Simulation summary

clean Si(001)-2×1, strained by +3.0% in its plane, reaction C (adatom) + Si (top layer) → C (top layer) + Si (adatom) (incorporation of an adatom), 2.51 nm² cell by RPBE//r2SCAN+rVV10 (remark: not checked against measurements) => incorporation energy (negative if favorable) -0.57 eV
clean Si(001)-2×1 with +3.0% in-plane biaxial strain, reaction P (adatom) + Si (top layer) → P (top layer) + Si (adatom) (incorporation of an adatom), slab model with a 2.51 nm² lateral cell by r2SCAN+rVV10 (remark: not checked against measurements; a bare dimer is flat rather than buckled in some state; its electronic state is in doubt; on this stretched face a flat dimer may be lower) => incorporation energy (negative if favorable) -0.31 eV
clean Si(001)-2×1 with +3.0% in-plane biaxial strain, reaction Ge (adatom) + Si (top layer) → Ge (top layer) + Si (adatom) (incorporation of an adatom), slab model with a 2.51 nm² lateral cell by r2SCAN+rVV10 (remark: not checked against measurements; includes a change in the dimers' buckling and spins) => incorporation energy (negative if favorable) 0.19 eV
unpassivated clean AlN(101̄0) surface, reaction Si (adatom) + Al (top layer) → Si (top layer) + Al (adatom) (incorporation of an adatom), slab model with a 1.23 nm² lateral cell by HSE06-D3(BJ)//r2SCAN+rVV10 (remark: not checked against measurements) => incorporation energy (negative if favorable) 0.12 eV